Simulation summary

the study of adsorption in BEEF-vdW (on RPBE's structures) run on Hf4N5(001) surface (I4/m, #87) finished: Bayesian error estimate σ for the adsorption energy of hydrogen (BEEF-vdW) = 0.23 eV, BEEF-vdW ensemble spread in ΔE_ads(OH) = 0.32 eV, Bayesian error estimate (BEEF-vdW) for the difference in hydrogen and OH adsorption energies = 0.10 eV
r2SCAN run on TaNi5Be2(001) surface (P4/mmm, #123), spin polarization neglected finished: surface energy = 2.47 J/m^2